Calculated properties

SevenNet-l3i5 (machine-learned potential) run on Mo3Te4 in R-3, Cl substitutional on Te (ClTe) (3-fold site), 1-in-16 replacement finished: substitution energy = -0.87 eV
r2SCAN+D3(BJ) run on Hf2Zr3Se7Te3 in P1, P substitutional on Se (PSe) (site 4 of 7), 1-in-14 replacement finished: substitution energy = 1.73 eV
DFT-PBEsol run on Cs2TiF6 in Fm-3m, vanadium substitutional on Ti, 1-in-4 replacement (remark: doubtful: the run may have ended in a false, metastable or unconverged electronic or spin state) finished: substitution energy = 2.99 eV
r2SCAN+SOC run on TiRh3 in Pm-3m, As substituting for Ti, 1 in 8 finished: substitution energy = 2.01 eV
r2SCAN+SOC run on Ti3Ta2C4 in C2/m, Pb substitutional on Ta (PbTa), 1-in-6 replacement finished: substitution energy = 5.45 eV
DFT (r2SCAN) run on LiIrSn4 in Fmmm, Au substitutional on Li (AuLi), 1-in-4 replacement finished: substitution energy = 1.36 eV
WC run on CrRh2Sn in P4/mmm, Pt substitutional on Rh (PtRh), 1-in-16 replacement (remark: doubtful: it includes the strain energy of another functional's geometry) finished: substitution energy = -0.06 eV
PET-MAD-S 1.6+D3(BJ) (machine-learned potential) run on MgMoN2 in P6_3/mmc, Te substitutional on Mo (TeMo), 1-in-8 replacement finished: substitution energy = 7.55 eV
DFT (r2SCAN) run on orthorhombic MgSiN2 in Pna2_1, Cl substitutional on N (ClN) (site 2 of 2), 1-in-16 replacement finished: substitution energy = 5.57 eV
DFT-PBEsol run on SrCaIr2Si2 in P4mm, Ni substituting for Ir, 1 in 8 finished: substitution energy = 0.77 eV
r2SCAN-L run on WAl5 in P6322, Au substituting for Al (site 1 of 3), 1 in 30 (remark: doubtful: it includes the strain energy of another functional's geometry) finished: substitution energy = 1.22 eV
hybrid DFT (HSE06) run on Mn5Si3-type Y5Si3, Pb substitutional on Y (PbY) (8-fold site), 1-in-30 replacement finished: substitution energy = 1.89 eV
DFT-PBEsol run on Ag4Cl3Br in I-42m, Te substituting for Cl (site 2 of 2), 1 in 12 finished: substitution energy = 1.47 eV
DFT (r2SCAN) run on SrV3O7 in Pmmn, P substituting for O (2-fold site), 1 in 28 finished: substitution energy = 5.35 eV
hybrid DFT (HSE06) run on V4Au2CN in P-3m1, Si substituting for C, 1 in 4 finished: substitution energy = 4.19 eV
PET-OMat-S (machine-learned potential) run on Mg2NbRh4In in P4/mmm, Ga substituting for In, 1 in 4 finished: substitution energy = -0.42 eV